InYbEuS4 (No. 62)
functional: r2SCAN+rVV10
spontaneous magnetization: 0.38 T
DOS spin polarization at EF: 100 %

PdNi4Ti (No. 216)
functional: r2SCAN meta-GGA
spontaneous magnetization: 0.19 T
DOS spin polarization at EF: -52 %